{"formula": "CsScCdF6", "sg": "P312", "xc": "DFT (r2SCAN)", "volume per atom [A^3/atom]": 20}
{"formula": "rhombohedral Ga2IrBa", "sg": "R-3m", "xc": "DFT (r2SCAN)", "resistivity ρ at 300 K [μΩ cm]": 37}
{"formula": "trigonal MgKTeI", "sg": "P3m1", "xc": "DFT (PBEsol)", "zero-frequency electronic refractive index (directional average)": 2.051, "birefringence (n_e − n_o)": -0.104}
{"formula": "orthorhombic ThCa2Te4", "sg": "Cmmm", "xc": "PBEsol+SOC", "remark": "doubtful: it includes the strain energy of another functional's geometry", "formation enthalpy [eV per atom]": -1.4}